r2SCAN + harmonic transition-state theory predicts that a Si dangling bond (backed by two O and one Si) near the interface of SiO2 on Si0.75Ge0.25(110) strained to Si (1.4 Å into the amorphous SiO2 from interface 1, total charge 0, reaction: Si-H + HCl → Si-Cl + H2) (remark: one path at one site in one model; only H's modes are counted; no tunnelling; not checked against measurements) has a kinetic isotope effect on the forward rate, hydrogen over deuterium (at 125 °C) of 2.0 and a kinetic isotope effect on the forward rate, hydrogen over deuterium (at 400 °C) of 1.7. r2SCAN + harmonic transition-state theory gives a Ge dangling bond (backed by two Si and one Ge) near the interface of SiO2 on relaxed Si0.5Ge0.5(001) (1.4 Å into the Si0.5Ge0.5 from interface 1, total charge 0, reaction: Ge-F + H2O → Ge-OH + HF) (remark: one path at one site in one model; only H's modes are counted, with one too many at the saddle; no tunnelling; not checked against measurements) a kinetic isotope effect on the forward rate, hydrogen over deuterium (at 125 °C) of 1.0, a kinetic isotope effect on the forward rate, hydrogen over deuterium (at 400 °C) of 1.0, a kinetic isotope effect on the reverse rate, hydrogen over deuterium (at 125 °C) of 0.7 and a kinetic isotope effect on the reverse rate, hydrogen over deuterium (at 400 °C) of 0.8. r2SCAN + harmonic transition-state theory gives a dangling bond of Si3≡Si• type near the Si(001)/HfSiO$_{4}$ interface (0.5 Å into the Si from interface 2, the lower (001) face of Si against HfSiO4, total charge 0, reaction: Si-F + H2O → Si-OH + HF) (remark: one path at one site in one model; an end point may not be fully relaxed; only H's modes are counted, with one too many at the saddle; no tunnelling; not checked against measurements) a kinetic isotope effect on the forward rate, hydrogen over deuterium (at 125 °C) of 1.3, a kinetic isotope effect on the forward rate, hydrogen over deuterium (at 400 °C) of 1.1, a kinetic isotope effect on the reverse rate, hydrogen over deuterium (at 125 °C) of 0.9 and a kinetic isotope effect on the reverse rate, hydrogen over deuterium (at 400 °C) of 1.0. r2SCAN + harmonic transition-state theory predicts that a dangling bond of Si3≡Si• type near the Si(001)/SiO$_{2}$ interface (0.7 Å into the Si from interface 2, total charge -1, reaction: Si-H + H in a bond of the channel → bare Si + H2) (remark: one path at one site in one model; the bonds that change differ from those named; only H's modes are counted, with one too many at the saddle; no tunnelling; the same calculation in HSE06 missed its lab check) has a kinetic isotope effect on the forward rate, hydrogen over deuterium (at 125 °C) of 2.0, a kinetic isotope effect on the forward rate, hydrogen over deuterium (at 400 °C) of 1.4, a kinetic isotope effect on the reverse rate, hydrogen over deuterium (at 125 °C) of 1.8 and a kinetic isotope effect on the reverse rate, hydrogen over deuterium (at 400 °C) of 1.6.